Computed values

Within rev-vdW-DF2, SnO (Cmce) (started as Cmc21) is found to have an energy relative to the Cmce (form 1) structure of 0.000 meV/atom.